BAl3As4 (Amm2), Imm2 order
functional: PET-OMat-S (machine-learned potential)
configurational energy (Amm2 ordering taken as zero): 0.343 meV/atom

cubic KLaTi$_2$O$_6$ (Fm$\bar{3}$m)
functional: optB88-vdW
configurational energy (Amm2 ordering taken as zero): 51.16 meV/atom

cubic ordered Ba$_{0.5}$Sr$_{0.5}$TiO$_3$ (Fm$\bar{3}$m)
functional: PET-OMat-S (machine-learned potential)
remark: doubtful: the cells may differ in a second way, such as a distortion that only some of them made, so their differences needn't come from the stated change
configurational energy (Amm2 ordering taken as zero): 12.13 meV/atom

orthorhombic TaNb$_2$N$_3$ (Cmcm), Cmcm order with 44% unlike pairs
functional: MACE-MPA-0 (machine-learned potential)
configurational energy (Amm2 ordering taken as zero): -4.755 meV/atom

WMoS3O (Imma)
functional: DFT (PBEsol)
remark: doubtful: the cells may differ in a second way, such as a distortion that only some of them made, so their differences needn't come from the stated change
configurational energy (Amm2 ordering taken as zero): 66.46 meV/atom

In2Ga2P3Sb (Cmm2), Imm2 order
functional: PET-OMat-S+D3(BJ) (machine-learned potential)
configurational energy (Amm2 ordering taken as zero): -3.115 meV/atom

cubic Hf$_3$SnO$_8$ (P$\bar{4}$3m)
functional: DFT (LDA)
configurational energy (Amm2 ordering taken as zero): -22.71 meV/atom

orthorhombic ordered In$_{1.5}$Al$_{0.5}$PN (Imm2)
functional: DFT (LDA)
remark: doubtful: it includes the strain energy of another functional's geometry
configurational energy (Amm2 ordering taken as zero): -0.453 meV/atom